{"formula": "tetragonal NiIrSi", "sg": "P4/nmm", "case": "neutral Ir vacancy (VIr), 24-atom cell", "xc": "LAK", "average DOS within approximately ±0.4 eV of the Fermi level [states/eV per atom]": 0.682}
{"formula": "(010)-oriented monoclinic MoBa3O6 surface", "sg": "C2/m", "case": "9.1 Å film", "xc": "BEEF-vdW", "remark": "doubtful: the cells may differ in a second way, such as a distortion that only some of them made, so their differences needn't come from the stated change", "conduction band minimum below the vacuum level [eV]": 3.36}
{"formula": "rhombohedral CoFeTi2Sb2", "sg": "R3m", "xc": "r²SCAN", "remark": "doubtful", "wavenumber of the lowest-lying optical phonon at the Brillouin zone centre (negative if imaginary) [cm^-1]": 118.4}
{"formula": "monoclinic ordered Hf0.25Zr0.25Ti0.5O2", "sg": "P2", "xc": "GGA-PBEsol", "CBM effective mass [m₀]": 2.08}
{"formula": "(110)-oriented chalcopyrite GaAgS2 surface", "case": "8.0 Å film", "xc": "DFT-LDA", "ionisation energy [eV]": 6.15}
{"formula": "hexagonal Pd7Pt2", "sg": "P-62m", "xc": "r²SCAN", "calculated band-gap energy [eV]": 0.00}
{"formula": "Ru4Ir", "sg": "R-3m", "case": "neutral Ir vacancy, 35-atom cell", "xc": "PBEsol+DMFT", "max. long-lived d moment (PM state) [μ_B]": 0.163, "largest unscreened (instantaneous) d-shell local moment [μ_B]": 1.605}
{"formula": "tetragonal In4Pd5Hf", "sg": "P4/mmm", "xc": "MS1", "average DOS within approximately ±0.4 eV of the Fermi level [states/eV per atom]": 0.362}
{"formula": "In2Ga3PAs4", "sg": "Cm", "case": "Cd substituting for In (next to 3 As and 1 P), 1 in 6", "xc": "AM05", "remark": "doubtful: it includes the strain energy of another functional's geometry", "substitutional energy [eV]": 0.69}
{"formula": "tetragonal AgPt2Se4", "sg": "I4_1/amd", "case": "S dopant on a Se site (SSe), 1 in 16", "xc": "GGA-PBEsol", "average DOS within approximately ±0.4 eV of the Fermi level [states/eV per atom]": 0.445}
{"formula": "wolframite-type TaScO4", "xc": "GW (G0W0 from r2SCAN)", "calculated maximum gap around the Fermi energy [eV]": 6.032, "calculated ε(lowest unoccupied) − ε(highest occupied) [eV]": 6.032}
{"formula": "(100)-oriented tetragonal Al3Ag surface", "sg": "P4/nmm", "case": "12.9 Å film", "xc": "HSE", "calculated band-gap energy [eV]": 0.00}
{"formula": "tetragonal AuRbC2", "sg": "P4/mmm", "case": "Ba dopant on a Rb site (BaRb), 1 in 8", "xc": "r2SCAN+SOC", "substitutional energy [eV]": -1.04}
{"formula": "Hf2Pd2Au", "sg": "Cmcm", "xc": "GGA-PBEsol", "formation energy per atom [eV atom⁻¹]": -0.72}
{"formula": "monoclinic Ga2PtMgSr", "sg": "C2", "case": "Ba dopant on a Sr site (BaSr), 1 in 5", "xc": "BEEF-vdW", "average DOS within approximately ±0.4 eV of the Fermi level [states/eV per atom]": 0.521}
{"formula": "monoclinic Ga3InAl2As2Sb4", "sg": "C2", "xc": "HSE12s", "volume [Å³/atom]": 22.3}